Calculated properties

clean wurtzite ZnO(10-10), surface Zn atom (bonded to 3 O, and to 2 O of the adsorbate; level with the adsorbate-free surface's top heavy atom) beside reacted acetylacetone (enol) (split into C5H7O2 (on Zn) and H (on O)), at a coverage of 0.75/nm²
functional: r2SCAN ΔSCF on r2SCAN+rVV10 geometries
remark: other products may be lower
core-level Zn 2p3/2 binding-energy shift (relative to the substrate's own line): 0.37 eV
initial-state part of the Zn 2p3/2 shift (relative to the substrate's own line): 0.06 eV
final-state (screening) part of the Zn 2p3/2 shift (relative to the substrate's own line): 0.31 eV